Crystal; Symmetry; System; Method; Remark; Result
orthorhombic Zr2Ni2ZnGe; Amm2, no. 38; -1% uniaxial deformation along [010]; MACE-MPA-0 (machine-learned potential); -; volume 15 Å³/atom
orthorhombic ordered Sn0.3Si0.7; Imm2, no. 44; -; GFN1-xTB (tight binding); -; volume 25 Å³/atom
Zr3TiO8; I-42m; +2% biaxial strain in the (110) plane; GGA-PBEsol; doubtful; electron effective mass 2.38 m_e
HfTiC2; P4/mmm; -; GGA-PBEsol; -; volume 11 Å³/atom
orthorhombic ordered SnS0.8Se0.2; Immm, no. 71; biaxially strained by +1% in the (001) plane; GGA-PBE; -; "energy relative to the unstrained cell 1.514 meV/atom; mean in-plane stress, positive in tension 0.974 GPa"
trigonal ordered Sn0.5Ge0.5Pb2; P3m1, no. 156; P = 1.5 GPa; MS2; -; theoretical band gap 0.0 eV
tetragonal ordered Ba0.5Sr0.5HfO3; P4/mmm, no. 123; -; DFT-LDA; doubtful; hole mass (harmonic mean over directions) 1.209 m_e
tetragonal W2SeO9; P4/mmm, no. 123; P = 1.5 GPa; GGA-PBE; -; "lattice constant a 3.799 Å; lattice constant c 11.29 Å; density 6.017 g/cm³; mean distance to the nearest neighbour 1.884 Å; shortest distance from W to its first shell of neighbours 1.895 Å; longest distance from W to its first shell of neighbours 1.915 Å"
monoclinic Ta4Co6RhCu; Cm, no. 8; P = 3 GPa; GGA-PBEsol; -; volume 13 Å³/atom
LiBaAs; P-6m2; +2.4% biaxial strain in the (0001) plane; GGA-PBEsol; -; volume 27 Å³/atom
Y4As2Te3; P-43m; -; r²SCAN; -; volume 38 Å³/atom
trigonal titanium carbide; P3m1, no. 156; -; r²SCAN+rVV10; -; density of states within about 0.2 eV of the Fermi level 0.500 states/eV per atom